Calculated properties

compound; theory; Eckart tunneling coefficient of the highest-lying TS along the singlet reaction path at 100 °C; Eckart tunneling coefficient of the highest-lying TS along the singlet reaction path at 200 °C; Eckart tunneling coefficient of the highest-lying TS along the singlet reaction path at 300 °C; Eckart tunneling coefficient of the highest-lying TS along the singlet reaction path at 400 °C
the gas-phase oxidative addition TaHCp2 + NH3 → TaH2(NH2)Cp2; ωB97M-V//ωB97X-D3(BJ); 3.8; 2.2; 1.7; 1.5